| compound | symmetry | system | method | remark | result | measured |
|---|---|---|---|---|---|---|
| MgCdZn3S5 | R3m | - | DFT-LDA | without LO-TO splitting | ω_max(Γ) 403 cm-1 | - |
| Mg2BeB2O6 | Pnn2, orthorhombic | - | r²SCAN | doubtful: it includes the strain energy of another functional's geometry | formation energy referenced to the Pnnm phases of Mg3B2O6 and Be3B2O6 70.11 meV atom⁻¹ | - |
| Sn3PtSe8 | P2/m, monoclinic | Sb incorporated on the Sn sublattice (SbSn) (site 3 of 3), 1/6 substitution | PET-OMat-S (machine-learned potential) | doubtful: it includes the strain energy of another functional's geometry | substitution energy E_sub 0.64 eV | - |
| low cristobalite (SiO2) | - | (100) facet, slab thickness = 7.6 Å | GGA-PBE | - | ionization energy 7.99 eV | SiO2 (amorphous): ionisation energy 9.4 eV |
| AlN | - | (10-10) facet, slab thickness = 13.5 Å | rVV10 | - | computed energy gap 2.60 eV | bulk AlN (wurtzite, P63mc): band gap 6.2 eV (300 K, direct) |
| W2MoSi6 | C222, orthorhombic | Ta incorporated on the Mo sublattice (TaMo), 1/4 substitution | r²SCAN | - | substitution energy E_sub 0.06 eV | - |
| ordered PbS0.25Se0.5Te0.25 | Pmmm, orthorhombic | - | DFT-LDA | - | average volume per atom 27.6 Å3/atom | - |
| CoCu | P-6m2, hexagonal | - | GGA-PBE | - | magnetization M 0.80 μ_B/atom | - |